| Formula | System | Theory | Remark | Initial-state ΔBE(O 1s) vs. the O mean in the defect-free film [eV] | ΔEB(O 1s, initial state) with respect to the same site in the defect-free cell [eV] |
|---|---|---|---|---|---|
| amorphous In-Ga-Zn oxide (In:Ga:Zn = 2:1:1) | O atom (bonded to 1 In, 1 Ga and 1 Zn; 3.35 Å from the defect) at interstitial H (charge +1; as a hydroxyl; nearest metals Ga at 2.4 Å, Ga at 2.6 Å, Ga at 2.8 Å, In at 3.1 Å and Zn at 3.1 Å) | r²SCAN | not checked against measurements; a learned potential made the glass; without the cell's charged background, about 0.2 eV higher per unit of positive charge; with the core hole its sign may differ | -0.15 | 0.17 |